GGA-PBEsol run on Nb3W4Mo (space group P4/mmm), -3% uniaxial strain along [110], other dimensions held finished: calculated VBM–CBM gap = 0.00 eV
HSE06 hybrid DFT run on AgAu3Pb (space group C2/c) finished: calculated VBM–CBM gap = 0.00 eV
HISS run on MnFeRhGe (manganese iron rhodium germanide) (space group F4̄3m), (111) plane strained biaxially by -0.8% finished: calculated VBM–CBM gap = 0.00 eV
PBEsol+DMFT run on Cr₆AlP (chromium aluminum phosphide) (space group Pm3̄) finished: calculated VBM–CBM gap = 0.00 eV